Simulation summary

Zn15Ir (P-6m2, hexagonal), (11-20) slab
functional: DFT (r2SCAN)
work function: 4.11 eV

IrW2Ti8 (C2/m, monoclinic), (11-1) slab
functional: DFT (r2SCAN)
work function: 3.18 eV

V2TiC2 (Immm, orthorhombic), (103) slab
functional: DFT (r2SCAN)
work function: 4.16 eV

Zr4Re2N (Fd-3m), (100) surface
functional: DFT (r2SCAN)
work function: 3.40 eV

MoHfGe (Pnma, orthorhombic), (001) slab
functional: DFT (r2SCAN)
work function: 4.35 eV

TiIrSn (F-43m), (110) surface
functional: DFT (r2SCAN)
work function: 4.35 eV

B2 GaNi, (221) slab, nonmagnetic calculation
functional: DFT (r2SCAN)
work function: 4.70 eV

MoUC2 (Pnma, orthorhombic), (110) slab
functional: DFT (r2SCAN)
work function: 3.49 eV

CoFe8 (I4/mmm, tetragonal), (631) slab
functional: DFT (r2SCAN)
work function: 4.12 eV

Al6Co5 (Immm, orthorhombic), (101) slab
functional: DFT (r2SCAN)
work function: 4.25 eV

OsMnTi2 (Fm-3m, cubic), (210) slab
functional: DFT (r2SCAN)
work function: 3.90 eV

VNdGe3 (P63/mmc, hexagonal), (11-20) slab
functional: DFT (PBEsol)
work function: 4.47 eV

TcTa (Pm-3m, cubic), (110) slab
functional: DFT (r2SCAN)
work function: 4.68 eV

Ni12Mn3Sb (P4/mmm, tetragonal), (114) slab
functional: DFT (r2SCAN)
work function: 4.63 eV

CsCl-type AlSc, (110) slab
functional: DFT (r2SCAN)
work function: 3.74 eV

ZnPtHf (Cmcm, orthorhombic), (130) slab
functional: DFT (r2SCAN)
work function: 4.19 eV

MoVTi3 (C2/m, monoclinic), (010) slab
functional: DFT (r2SCAN)
work function: 4.33 eV

Pt2ErSi (Pnma, orthorhombic), (201) slab
functional: DFT (r2SCAN)
work function: 4.19 eV

RuLa5Te4 (I4/m, tetragonal), (110) slab
functional: DFT (r2SCAN)
work function: 3.15 eV

Lu2Ir3B6 (Cmmm), (221) surface
functional: DFT (r2SCAN)
work function: 4.46 eV

LaAg2Bi2 (P4/nmm), (101) surface
functional: r2SCAN+rVV10
work function: 3.63 eV

MgSb2 (Immm, orthorhombic), (114) slab
functional: r2SCAN+rVV10
work function: 4.36 eV

Ni2Te4I (C2/m, monoclinic), (001) slab
functional: r2SCAN+rVV10
work function: 4.90 eV

RuZr6O (P-1, triclinic), (201) slab
functional: DFT (r2SCAN)
work function: 3.95 eV